DFT results

Crystal & Symmetry & Case & Method & Remark & Specific surface energy [J m-2] & lab value \\
\hline
ZrO2 & P42/nmc & (100) surface, 10.8 Å film & MACE-MPA-0 (machine-learned potential) & - & 0.81 & ZrO2 (tetragonal, P42/nmc): mean surface energy 0.9 J/m² (nanostructure, surface enthalpy, nanocrystalline samples, area from XRD crystallite size, oxide melt solution calorimetry) \\
hexagonal CdS (11-20) & P63/mmc & film thickness 15.3 Å & r2SCAN+D3(BJ) & doubtful: it includes the strain energy of another functional's geometry & 0.71 & - \\
trigonal MoNbAs2 (10-10) & P-3m1 & film thickness 11.5 Å & r2SCAN+SOC & doubtful: it includes the strain energy of another functional's geometry & 1.36 & - \\
corundum-type In2O3 (0001) & R-3c & film thickness 9.8 Å & DFT (r2SCAN) & doubtful: it includes the strain energy of another functional's geometry & 1.28 & - \\